At the r²SCAN level, BaMgCu2V2O8 (P-3, #147) (remark: without LO-TO splitting) shows a highest-frequency Γ mode without LO–TO splitting of 841 cm^-1.
At the rVV10 level, 1T-HfSe2 (ε_[1-100] = -1.6%, uniaxial) (remark: without LO-TO splitting) shows a highest-frequency Γ mode without LO–TO splitting of 209 cm^-1.